First-principles data

amorphous In-Ga oxide (In:Ga = 1:5), Ga atom (bonded to 5 O at 1.83 to 2.31 Å), defect-free, quenched sample 7
functional: DFT (r2SCAN)
remark: such values missed their lab check; a learned potential made the glass; the sign means little, as η is near 1
⁷¹Ga quadrupole coupling C_Q (eQV_zz/h): -10.8 MHz
electric field gradient asymmetry parameter: 0.90

non-crystalline Ga-Zn oxide of metal composition Ga:Zn = 2:1, Ga atom (bonded to 5 O; to 4 O without the defect; 3.39 Å from the defect) at an O vacancy (charge +2; the missing O was bonded to 2 Ga and 1 Zn; nearest metals Zn at 2.2 Å, Ga at 2.9 Å, Ga at 3.4 Å, Ga at 3.4 Å and Zn at 3.4 Å)
functional: DFT (r2SCAN)
remark: such values missed their lab check; a learned potential made the glass; includes a lasting rearrangement of the glass
⁷¹Ga quadrupole coupling C_Q (eQV_zz/h): 28.0 MHz
electric field gradient asymmetry parameter: 0.67

a-InGaZnO (In:Ga:Zn = 1:2:1), Ga atom (neighbours O at 1.83, 1.84 and 1.85 Å; H at 1.65 Å; nearest metal Zn at 3.05 Å; 1.65 Å from the defect) at an O vacancy holding one H (charge -1; as H on metal; the missing O was bonded to 1 In and 2 Ga; nearest metals Ga at 1.9 Å, Ga at 1.9 Å, Zn at 3.0 Å, Ga at 3.1 Å and Ga at 3.2 Å)
functional: DFT (r2SCAN)
remark: such values missed their lab check; a learned potential made the glass; it may ionize in a larger cell; metals trap two of the electrons, and in HSE06 such forms are almost never as stable as charge +1; includes a lasting rearrangement of the glass
⁷¹Ga quadrupole coupling C_Q (eQV_zz/h): 10.5 MHz
electric field gradient asymmetry parameter: 0.52

a-InGaZnO (In:Ga:Zn = 2:3:1), Ga atom (bonded to 4 O; 3.13 Å from the defect) at an O vacancy holding one H (charge +1; as H on metal; the missing O was bonded to 1 In, 2 Ga and 1 Zn; nearest metals Ga at 1.8 Å, Zn at 2.2 Å, In at 2.4 Å, Ga at 3.1 Å and Zn at 3.5 Å)
functional: HSE06 on r2SCAN geometries
remark: such values missed their lab check; a learned potential made the glass; includes a lasting rearrangement of the glass
⁷¹Ga quadrupole coupling C_Q (eQV_zz/h): -24.9 MHz

non-crystalline In-Ga oxide of metal composition In:Ga = 1:1, Ga atom (with a share of the trapped electrons; neighbours O at 1.88, 1.93, 2.01 and 2.31 Å; nearest metal Ga at 2.45 Å; 2.81 Å from the defect) at an O vacancy holding one H (charge -1; as H on metal; the missing O was bonded to 2 In and 2 Ga; nearest metals Ga at 2.3 Å, In at 2.3 Å, Ga at 2.5 Å, In at 2.7 Å and Ga at 2.8 Å)
functional: DFT (r2SCAN)
remark: such values missed their lab check; a learned potential made the glass; it may ionize in a larger cell; metals trap two of the electrons, and in HSE06 such forms are almost never as stable as charge +1; the sign means little, as η is near 1
⁷¹Ga quadrupole coupling C_Q (eQV_zz/h): -21.9 MHz
electric field gradient asymmetry parameter: 0.93

amorphous Ga-Zn oxide (Ga:Zn = 5:1), Ga atom (bonded to 4 O; 3.59 Å from the defect) at interstitial H (charge -1; as H on metal; nearest metals Zn at 1.7 Å, Ga at 1.7 Å, Zn at 2.5 Å, Ga at 2.9 Å and Ga at 3.1 Å)
functional: LAK on r2SCAN geometries
remark: such values missed their lab check; a learned potential made the glass; usually not the lowest form at this charge
⁷¹Ga quadrupole coupling C_Q (eQV_zz/h): 19.8 MHz

low-density amorphous InGaZnO4 (5.24 g/cm³), Ga atom (bonded to 4 O; 2.87 Å from the defect) at interstitial H (charge +1; as a hydroxyl; nearest metals Ga at 2.4 Å, In at 2.6 Å, Zn at 2.7 Å, Ga at 2.9 Å and Zn at 3.4 Å)
functional: HSE06 on r2SCAN geometries
remark: such values missed their lab check; a learned potential made the glass
⁷¹Ga quadrupole coupling C_Q (eQV_zz/h): -19.3 MHz

non-crystalline In-Ga oxide of metal composition In:Ga = 1:2, Ga atom (bonded to 4 O; 3.29 Å from the defect) at an O vacancy (charge 0; the missing O was bonded to 1 In and 2 Ga; nearest metals Ga at 1.5 Å, In at 1.5 Å, Ga at 2.5 Å, Ga at 3.3 Å and In at 3.4 Å)
functional: DFT (r2SCAN)
remark: such values missed their lab check; a learned potential made the glass
⁷¹Ga quadrupole coupling C_Q (eQV_zz/h): 12.3 MHz
electric field gradient asymmetry parameter: 0.78

a-InGaZnO (In:Ga:Zn = 1:4:1), Ga atom (bonded to 4 O; 3.77 Å from the defect) at an O vacancy with one H 2.6 Å away (charge -1; as H on metal; the missing O was bonded to 1 In and 2 Ga; the metals nearest to the vacant site are Ga at 1.4 Å, In at 1.9 Å, Ga at 2.1 Å, Zn at 3.1 Å and Ga at 3.4 Å)
functional: DFT (r2SCAN)
remark: such values missed their lab check; a learned potential made the glass; metals trap two of the electrons, and in HSE06 such forms are almost never as stable as charge +1; the sign means little, as η is near 1
⁷¹Ga quadrupole coupling C_Q (eQV_zz/h): -19.0 MHz
electric field gradient asymmetry parameter: 0.92

amorphous Ga2O3, Ga atom (bonded to 5 O at 1.84 to 2.25 Å), defect-free, quenched sample 5
functional: HSE06 on r2SCAN geometries
remark: such values missed their lab check; a learned potential made the glass
⁷¹Ga quadrupole coupling C_Q (eQV_zz/h): -22.3 MHz

a-InGaZnO (In:Ga:Zn = 3:2:1), Ga atom (bonded to 4 O at 1.79 to 1.91 Å), quenched structure 7, no defects
functional: HSE06 on r2SCAN geometries
remark: such values missed their lab check; a learned potential made the glass; the sign means little, as η is near 1
⁷¹Ga quadrupole coupling C_Q (eQV_zz/h): -23.7 MHz

a-InGaZnO (In:Ga:Zn = 2:1:1), Ga atom (neighbours O at 1.80, 1.83, 1.86 and 1.87 Å; nearest metal Zn at 3.13 Å; 2.27 Å from the defect) at interstitial H (charge +1; as a hydroxyl; nearest metals Ga at 2.3 Å, In at 2.6 Å, In at 2.8 Å, Ga at 3.1 Å and In at 3.2 Å)
functional: DFT (r2SCAN)
remark: such values missed their lab check; a learned potential made the glass; includes a lasting rearrangement of the glass
⁷¹Ga quadrupole coupling C_Q (eQV_zz/h): 15.0 MHz
electric field gradient asymmetry parameter: 0.04

amorphous Ga-Zn oxide (Ga:Zn = 1:1), Ga atom (with a share of the trapped electrons; neighbours O at 1.92, 1.92 and 2.07 Å; nearest metal Zn at 2.36 Å; 3.43 Å from the defect) at interstitial H (charge -1; as a hydroxyl; nearest metals Ga at 2.4 Å, Zn at 2.5 Å, Zn at 2.5 Å, Ga at 2.8 Å and Ga at 3.0 Å)
functional: LAK on r2SCAN geometries
remark: such values missed their lab check; a learned potential made the glass; metals trap two of the electrons
⁷¹Ga quadrupole coupling C_Q (eQV_zz/h): -26.8 MHz
electric field gradient asymmetry parameter: 0.80

amorphous Ga-Zn oxide (Ga:Zn = 1:5), Ga atom (neighbours O at 1.81, 1.82 and 1.85 Å; H at 1.64 Å; nearest metal Zn at 2.90 Å; 1.64 Å from the defect) at an O vacancy holding two H (charge 0; as two H on metals; the missing O was bonded to 1 Ga and 3 Zn; nearest metals Ga at 1.6 Å, Zn at 2.1 Å, Zn at 2.2 Å, Zn at 3.0 Å and Zn at 3.5 Å)
functional: DFT (r2SCAN)
remark: such values missed their lab check; a learned potential made the glass; includes a lasting rearrangement of the glass
⁷¹Ga quadrupole coupling C_Q (eQV_zz/h): -8.9 MHz
electric field gradient asymmetry parameter: 0.77

a-InGaZnO (In:Ga:Zn = 4:1:1), Ga atom (bonded to 4 O; to 5 O without the defect; 3.76 Å from the defect) at an O vacancy (charge +2; the missing O was bonded to 3 In; nearest metals In at 2.3 Å, In at 2.5 Å, In at 2.8 Å, In at 3.0 Å and In at 3.1 Å)
functional: DFT (r2SCAN)
remark: such values missed their lab check; a learned potential made the glass
⁷¹Ga quadrupole coupling C_Q (eQV_zz/h): 15.1 MHz
electric field gradient asymmetry parameter: 0.70

amorphous In-Ga-Zn oxide (In:Ga:Zn = 2:1:2), Ga atom (bonded to 5 O; to 4 O without the defect; 3.20 Å from the defect) at an O vacancy (charge 0; the missing O was bonded to 2 In and 1 Ga; nearest metals In at 1.5 Å, In at 2.0 Å, Ga at 2.1 Å, Ga at 3.2 Å and Zn at 3.4 Å)
functional: HSE06 on r2SCAN geometries
remark: such values missed their lab check; a learned potential made the glass
⁷¹Ga quadrupole coupling C_Q (eQV_zz/h): 17.6 MHz